Simulation summary

r2SCAN predicts that Al replacing B (Al_B) in h-boron nitride (net spin 1 μB at charge -1 and 0 μB at charge -2) (remark: one charge is never the lowest (negative U); this method missed its lab check) has a transition level above valence band (-1/-2) of 4.61 eV and a transition level below conduction band (-1/-2) of 0.17 eV.
DD-r²SCAN gives C replacing Al neighboring Y replacing Al (C_Al–Y_Al) in corundum (aluminum oxide) (in its lowest form at each charge) (remark: not checked against measurements) a transition level above valence band (+1/0) of 5.59 eV, a pressure coefficient of the transition level's height above the valence band (+1/0) of -10 meV/GPa and a pressure coefficient of the transition level's depth below the conduction band (+1/0) of 60 meV/GPa.
HSE06 gives In on Sn's site next to In on Sn's site in rutile SnO2 in P42/mnm (in its lowest form at each charge) (remark: not checked against measurements) a transition level above valence band (0/-1) of 0.61 eV, a pressure coefficient of the transition level's height above the valence band (0/-1) of -4 meV/GPa and a pressure coefficient of the transition level's depth below the conduction band (0/-1) of 59 meV/GPa.
HISS gives Sn on Zn's site in zinc-blende ZnSe in F-43m (net spin 0 μB at charge +2 and 1 μB at charge +1) (remark: this method missed its lab check) a transition level above valence band (+2/+1) of 1.53 eV and a transition level below conduction band (+2/+1) of 1.33 eV.
DD-RSH-CAM gives a Ti interstitial defect (Ti_i) in luzonite-type Ga0.75Al0.25As (an ordered alloy) (remark: a lower state may be missing; less sure for a partly filled d or f shell; this method missed its lab check) a transition level above valence band (+2/+1) of 0.78 eV and a transition level below conduction band (+2/+1) of 1.11 eV.
DD-RSH-CAM gives a Mo interstitial defect (Mo_i) in C-type scandia (remark: a lower state may be missing; less sure for a partly filled d or f shell; a charge may not be stable; the host's gap may be too wide; this method missed its lab check) a transition level above valence band (+3/+2) of 3.82 eV, a transition level below conduction band (+3/+2) of 3.46 eV, a transition level above valence band (+2/+1) of 4.03 eV and a transition level below conduction band (+2/+1) of 3.25 eV.
DD-RSH-CAM gives a H interstitial defect (H_i) in ordered Mg0.25Zn0.75Se in P-43m (an ordered alloy) (remark: a lower state may be missing; this method missed its lab check) a transition level above valence band (+1/-1) of 2.16 eV and a transition level below conduction band (+1/-1) of 1.21 eV.
r²SCAN with HSE06 band edges predicts that interstitial B in cubic Y2O3 in Ia-3 (remark: a lower state may be missing; the host's gap may be too narrow) has a transition level above valence band (0/-2) of 4.92 eV and a transition level below conduction band (0/-2) of 0.74 eV.